Calculated properties

## TiSiO4 (titanium orthosilicate) (space group P2), biaxially strained by -0.5% in the (001) plane
r²SCAN results
remark: doubtful
mh* (harmonic average over directions): 2.204 m0

## Pb5STe4 (space group I4/mmm), at 1.5 GPa
GGA-PBE results
mh* (harmonic average over directions): 0.128 m0